PET-MAD-S 1.6 (machine-learned potential) predicts that B2NP [R3m] (Pm order with 50% unlike pairs) has an E − E(R3m ordering) of -1.866 meV per atom.
PW91 gives Sc$_{4}$In$_{3}$N$_{7}$ [R$\bar{3}$m, rhombohedral] (R$\bar{3}$m atomic arrangement with 14% mixed pairs) (remark: doubtful: it includes the strain energy of another functional's geometry) an E − E(R3m ordering) of -8.072 meV per atom.